A substitutional As dopant (AsSi) in open-framework silicon (Si24) was studied in derived from HSE06, and from a hydrogen-like model (on r2SCAN's band mass), and from the study of a defect (r2SCAN, against HSE06's band edges), where its formation energy of ionised As at the conduction-band bottom equals 0.84 eV.